β-Si3N4(0001) with 6.0 NH2/nm² and 6.0 NH/nm², band of the antisymmetric N-H stretch of weakly hydrogen-bonded NH2 bonded to Si (one mode per cell) at the reacting site after the step N-H* + N-HfCl3* → (N)2HfCl2* + HCl (earlier: HfCl4 binds at N-H and loses Cl as HCl), simulation cell of 1.5 nm²; rev-vdW-DF2 (remark: the product may have lower forms); mean length of the stretching bonds: 1.017 Å
the aqueous cleavage of the Si-O bond of Si(OH)F2-OSi(OH)3 (a cluster model of SiO2) by OH⁻ with N(CH3)4⁺, 3 further explicit waters, etchant at 1 mol/L, its parts already together, associative path; PBE0-D3(BJ)/SMD//B3LYP-D4 (remark: this method missed its lab check); Gibbs energy barrier at 25 °C (largest rise from the reactants or any minimum reached first): 67.0 kJ/mol; log10 of the Eyring rate per bond in s⁻¹ (25 °C, 1 mol/L of preassociated etchant): 1.1
cleavage of the Si–Sb bond between Si(OH)3 and SbH2 by HF2⁻ (aq), cluster model of antimony-doped Si, 3 extra explicit H2O, [etchant] = 1 M, associative pathway; r2SCAN-D4/SMD//B3LYP-D4 (remark: this method missed its lab check); Gibbs energy of the reactant complex relative to the separated reactants (25 °C): 2.7 kJ/mol; Gibbs energy of the first transition state relative to the separated reactants (Si-F forms, 25 °C): 49.2 kJ/mol; Gibbs energy of the first intermediate relative to the separated reactants (adduct, 25 °C): 26.8 kJ/mol; Gibbs energy of the second intermediate relative to the separated reactants (with the bond broken and a new group on the center, 25 °C): -19.4 kJ/mol; Gibbs energy of the third transition state relative to the separated reactants (H transfer, 25 °C): -12.4 kJ/mol; Gibbs energy of the product complex relative to the separated reactants (25 °C): -89.3 kJ/mol
protonolysis reaction TiF2I2(g) + HF(g) → TiF3I(g) + HI(g); ωB97M-V//ωB97X-D3(BJ) (remark: this method missed its lab check on transition metals' reaction enthalpies); reaction enthalpy at 298 K: -46.0 kJ/mol; Gibbs energy of reaction at 100 °C and 1 bar: -47.3 kJ/mol; Gibbs energy of reaction at 200 °C and 1 bar: -47.9 kJ/mol; Gibbs energy of reaction at 300 °C and 1 bar: -48.6 kJ/mol; Gibbs energy of reaction at 400 °C and 1 bar: -49.3 kJ/mol
(0001)-oriented Co coated with Co by thermal ALD (CoCp2, then CH3OH), doses: 10 Pa for 2 s then 100 Pa for 10 s, with 5 s purges; a mean-field microkinetic model on optB88-vdW//rev-vdW-DF2 (worse than guessing on published processes) (remark: this model missed its lab check; the model has no sink for the precursor's carbon, so any that stays limits growth; saturation is unsure, as dense layers rebuild the surface; no growth of Co, with solid C favoured; that may be false, as this functional puts deposition too far uphill); net Co growth per cycle (100 °C): 0.00 atoms/nm²; net Co growth per cycle (200 °C): 0.00 atoms/nm²; net Co growth per cycle (300 °C): 0.00 atoms/nm²; net Co growth per cycle (400 °C): 0.00 atoms/nm²
clean InP(111)A-(2×2) surface, reaction H2O(g) → OH* + H* (dissociative adsorption; OH goes to the In atom and H to the P atom) at two bonded surface atoms (bare In and bare P), surface supercell of 1.80 nm²; RPBE//r2SCAN+rVV10 (remark: r2SCAN+rVV10 missed its lab check on barriers); activation barrier (from the adsorbed state): 1.09 eV; transition-state energy (relative to the separated reactants): 0.93 eV; reverse barrier: 0.91 eV
non-crystalline Ga-Zn oxide of metal composition Ga:Zn = 2:1, Ga atom (bonded to 5 O; to 4 O without the defect; 3.75 Å from the defect) at an O vacancy (charge +2; the missing O was bonded to 2 Ga and 1 Zn; nearest metals Ga at 1.9 Å, Ga at 2.2 Å, Zn at 2.5 Å, Ga at 3.4 Å and Ga at 3.5 Å); r2SCAN meta-GGA (remark: such values missed their lab check; a learned potential made the glass); quadrupole coupling C_Q of ⁷¹Ga: -8.8 MHz; field-gradient asymmetry η: 0.83
(100)-(2×1) Si0.5Ge0.5 with one Cl on each dimer atom, etch step H(g) → H (on its neighbour Si), with the surface's Si-Si parted (the first reaction of H• near the Si-Si back bond of (*Ge)(*GeCl)(*Si)SiCl), cell area 1.22 nm²; r2SCAN+rVV10 (remark: one random arrangement of the alloy; the saddle may be that of another motion); zero-point correction to the activation barrier (from the adsorbed state): 0.01 eV; zero-point correction to the transition-state energy (relative to the separated reactants): 0.04 eV
C dangling bond (backed by three C, a C on a Si site of the top layer) with Sb in place of the C near the interface of SiO2 on the polar faces of 4H-SiC (model 4), 1.1 Å from the SiO2/4H-SiC(0001) Si-face interface (interface 1), on the 4H-SiC side; TASK (remark: one site in one model; one charge is only metastable; the same calculation in HSE06 missed its lab check); transition level above valence band of 4H-SiC (+1/0): -0.48 eV
PtSe2 (space group P-3m1, trigonal), mode I cleavage on (0001), 1T, interplanar spacing at the cut 2.70 Å, Se outermost on both halves; rev-vdW-DF2 on rescaled r2SCAN+rVV10 geometries (remark: not checked against measurements); relaxed work of separation (both faces together, in the 1×1 cell): 0.362 J/m²; rigid work of separation (both faces together, unrelaxed): 0.369 J/m²; peak traction (in rigid separation, estimated at r2SCAN+rVV10's peak opening): 1.48 GPa
Mo3Si (space group Pm-3n), Rh migration by the vacancy mechanism, on Mo's site, paired with a vacancy of Mo, rich limits set by the pure elements or spontaneous vacancies, ignoring other compounds; RPBE on r2SCAN geometries (remark: the same calculation in r2SCAN missed its lab check; an upper bound; diffusion in real samples may be far faster); activation energy of diffusion with equilibrium vacancies (Mo-rich): 4.02 eV; activation energy of diffusion with equilibrium vacancies (Si-rich): 3.61 eV
BH2 adsorbed on Ir(211) precovered with 3.7 B per nm², 1.09 nm² cell; rev-vdW-DF2 (remark: this method missed its lab check on clean surfaces; an adsorbed state may be short-lived); formation energy (against BH3(g) and H2(g)): -2.13 eV; change in adsorption energy from the clean surface (positive if weaker): 0.32 eV
4H-SiC (space group P63mc), S on C's site next to interstitial N, 4H polytype, charge +1, C1 symmetry; HSE06 at r2SCAN's lattice; bond length N-C (at the defect): 1.421 Å
RuSi (space group Pm-3m, cubic), shear plane (110), shear direction [001], remaining stresses zero; r2SCAN meta-GGA (remark: past the first instability in r2SCAN); distance between the Ru-Si neighbours that the load stretches most (at 14% shear strain): 2.736 Å; distance between the Ru-Si neighbours that the load stretches most (at 17.5% shear strain): 2.804 Å; distance between the Ru-Si neighbours that the load stretches most (at 21% shear strain): 2.876 Å; distance between the Ru-Si neighbours that the load stretches most (at 24.5% shear strain): 2.949 Å; distance between the Ru-Si neighbours that the load stretches most (at 28% shear strain): 3.022 Å; distance between the Ru-Si neighbours that the load stretches most (at 31.5% shear strain): 3.096 Å
solution-phase equilibrium [Cd(C5H7O2)(H2O)4]⁺ ⇄ [Cd(C5H7O2)(OH)(H2O)3] + H⁺ (solvent: water), ligand, in any protonation state: acetylacetonate; ωB97M-V/SMD//B3LYP-D4 with 12 explicit outer waters (remark: this method missed its lab check; the method's mean absolute error on like measurements is 1.6 log units); pKa at 25 °C: 10.3; standard Gibbs energy of reaction at 25 °C: 58.9 kJ/mol
gaseous MoO2Br2, name: dibromodioxomolybdenum; G0W0@ωB97X-D3(BJ)//ωB97X-D3(BJ) (remark: not checked against measurements); binding energy of occupied level 1 (counted from the highest, with levels of like energy grouped): 11.3 eV; binding energy of occupied level 2 (counted from the highest, with levels of like energy grouped): 11.6 eV; binding energy of occupied level 3 (counted from the highest, with levels of like energy grouped): 12.0 eV; binding energy of occupied level 4 (counted from the highest, with levels of like energy grouped): 12.3 eV; binding energy of occupied level 5 (counted from the highest, with levels of like energy grouped): 12.6 eV; binding energy of occupied level 6 (counted from the highest, with levels of like energy grouped): 13.3 eV